Task: estimate the rev-vdW-DF2 result for SiClI2 adsorbed on Mo/Si-terminated tetragonal MoSi2(110) (remark: this method missed its lab check).
Answer: formation energy with HCl(g), SiH<sub>4</sub>(g), HI(g) and H<sub>2</sub>(g) as reference species -4.94 eV

Task: estimate the r²SCAN-D4//ωB97X-D3(BJ) result for the gas-phase dissociative ionization e⁻ + Ta(NtBu)H → Ta(NtBu)⁺ + H + 2 e⁻ (remark: not checked against measurements; a ground state's spin is unsure; lacks the spin-orbit correction).
Answer: thermochemical threshold E<sub>th</sub>(0 K) 9.46 eV

Task: estimate the r²SCAN + T-matrix and Boltzmann transport result for Sb on Al's site in wurtzite AlN in P63mc (charge +2, no free-carrier scattering, averaged over directions) (remark: this method missed its lab check on dopants that give free carriers; the defect's scattering is probably a little low).
Answer: phonon thermal conductivity at room temperature and a defect density of 1 × 10¹⁷ cm⁻³ 343 W/(m·K), k<sub>L</sub> (300 K, defect conc. 1e18 cm⁻³) 329 W/(m·K), κ<sub>L</sub> at room temperature with 1 × 10¹⁹ defects/cm³ 261 W/(m·K), lattice contribution to the thermal conductivity at room temperature with 1 × 10²⁰ defects per cm³ 127 W/(m·K) and lattice part of the thermal conductivity at room temperature with 1 × 10²¹ defects per cm³ 37.7 W/(m·K)

Task: estimate the r2SCAN result for an In atom (bonded to 4 O; to 5 O without the defect; 2.43 Å from the defect) at an O vacancy (charge +2; the missing O was bonded to 3 In; nearest metals In at 2.4 Å, In at 2.6 Å, In at 2.9 Å, Zn at 3.1 Å and In at 4.0 Å) in low-density amorphous InGaZnO<sub>4</sub> (4.75 g/cm³) (remark: such values missed their lab check, which had only other elements; a learned potential made the glass).
Answer: ¹¹⁵In NQCC (C_Q) 324 MHz and quadrupolar asymmetry 0.61

Task: estimate the r²SCAN+rVV10 result for Ru adatom on free-standing 1L 1H-WSe<sub>2</sub> with one V_W point defect (remark: not checked against measurements; the saddle is unconfirmed; leaving the opening costs more).
Answer: penetration barrier through the sheet from the most stable site 5.76 eV

Q: What does harmonic transition-state theory on optB88-vdW//rev-vdW-DF2 give for CHCHCH(ads) → CHCHC(ads) + H(ads) on HfN(100) with mixed Hf/N termination (remark: the same calculation in rev-vdW-DF2 missed its lab check on barriers; the program warned about an electronic state; a much lower path may exist)?
A: The log10(k<sub>f</sub>/s⁻¹) at 200 °C is -3.4, the log10(k<sub>f</sub>/s⁻¹) at 300 °C is -0.6, the log10(k<sub>f</sub>/s⁻¹) at 400 °C is 1.5 and the log10 k<sub>b</sub> (s⁻¹ per site, unit coverages) at 300 °C is 4.0.

Q: What does r2SCAN give for a Ga atom (bonded to 4 O; 3.86 Å from the defect) at interstitial H (charge -1; as a hydroxyl; nearest metals Ga at 2.4 Å, Zn at 2.6 Å, Ga at 2.6 Å, Ga at 2.6 Å and In at 2.9 Å) in amorphous mixed oxide of indium, gallium and zinc in the atomic proportions 2:1:1 (remark: not checked against measurements; a learned potential made the glass; the structure isn't a minimum in HSE06; metals trap two of the electrons, and in HSE06 such forms are almost never as stable as charge +1; includes a lasting rearrangement of the glass; without the cell's charged background, about 0.2 eV higher per unit of positive charge; with the core hole its sign may differ)?
A: The Ga 1s binding energy shift in the initial-state approximation, relative to the Ga mean in the pristine film is 0.34 eV and the initial-state ΔBE(Ga 1s) vs. the same atom without the defect is 0.24 eV.

Task: estimate the scalar-relativistic r²SCAN result for a free pair of neutral fluorine and manganese atoms (lowest state found, referenced to the free atoms) (remark: not checked against measurements).
Answer: two-body interaction energy at 0.4 Å separation 932.2 eV, two-body interaction energy at 0.45 Å separation 653.0 eV, two-body interaction energy at 0.5 Å separation 460.5 eV, two-body interaction energy at 0.6 Å separation 239.6 eV, two-body interaction energy at 0.7 Å separation 133.6 eV and two-body interaction energy at 0.8 Å separation 79.23 eV

Task: estimate the transition-state theory on ωB97M-V//r²SCAN+rVV10 result for tetrakis(tert-butoxo)hafnium adsorbed on a full inhibitor layer of trimethoxy(propyl)silane (bound by Si(nPr)(OMe)3 + H* → SiC5H13O2* + CH4O; 2.5 per nm²), less one molecule per cell, on amorphous HfO<sub>2</sub> with 6.7 OH/nm² (cell footprint 1.19 nm², gas pressure set to 10 Pa) (remark: not checked against measurements; crowded by its periodic images; one patch of a glass that a learned potential made; with estimated vibrations).
Answer: log10 θ<sub>mol</sub>,eq (fractional, non-reactive) at 250 °C -5.5

Q: What does r²SCAN+rVV10//rev-vdW-DF2 give for a (001)-oriented VAl<sub>3</sub> surface in I4/mmm, #139 (outer planes as cut: Al2/AlV/Al2/AlV at depths of 0.0/2.1/4.1/6.2 Å, axes: 3.8 × 3.8 × 8.3 Å) (remark: not checked against measurements)?
A: The surface energy σ (at mid-range chemical potentials) is 2.11 J m-2.

Q: What does HSE06 give for a substitutional chlorine atom in cubic diamond (C) (most favourable atomic arrangement for each defect charge) (remark: the spin is unsure)?
A: The relaxation volume in charge state +1 with the Fermi level at the valence band maximum is 11.0 Å³, the relaxation volume of the defect with charge +1, electron chemical potential at the CBM is 11.8 Å³, the minimum dE_f/dε over defect orientations for biaxial tensile strain in the (001) plane, q = +1, E<sub>F</sub> at the VBM is -598 meV/%, the largest (most positive) strain derivative of the formation energy among defect orientations, (001) biaxial tension, charge state +1, Fermi level at the valence band maximum is -508 meV/%, the minimum ∂E<sub>form</sub>/∂ε over orientations, uniaxial tension along [110] with lateral relaxation, charge state +1, Fermi level at E<sub>v</sub> is -329 meV/% and the maximum strain derivative of the defect formation energy over orientations, uniaxial tension along [110], charge state +1, Fermi level at the VBM is -174 meV/%.

Task: estimate the RPBE//rev-vdW-DF2 result for CH<sub>3</sub>C(C)CHC(CH<sub>3</sub>)CHO on Ru(10-11) (remark: the same calculation in rev-vdW-DF2 missed its lab check).
Answer: formation energy relative to CH<sub>4</sub>(g), H<sub>2</sub>O(g) and H<sub>2</sub>(g) 7.46 eV